crystal  system  method  remark  stable charge state at the Si VBM [e]  q(E_F = E_C), Si [e]
O vacancy with added N near the SiO2/Si(001) interface (model 3)  z = 0.3 Å into Si, with z = 0 at interface 1  DFT-HSE06  one site in one model; shallow levels aren't counted; includes a wider rearrangement of the stack; its depth differs with its charge  1  -1